Simulation summary

Cu1 O2 Pd1 in Pmmm, orthorhombic was studied in r²SCAN+U, where its formation energy equals -0.71 eV/atom.
K2V3O8 in P4bm was studied in HSE, where its volume equals 16.4 Å³ per atom.